DFT results

compound & symmetry & system & functional & remark & E$_{sp}$ − E$_{unrec}$ (∥ c), saddle point minus unreconstructed defect [eV] \\
\hline
tetragonal Zr$_2$Si & I4/mcm & V_Zr-V_Si divacancy & RPBE & the same calculation in r2SCAN missed its lab check on diffusion in compounds; its lowest form is 2 × Si vacancy plus Si on Zr's site & 0.82 \\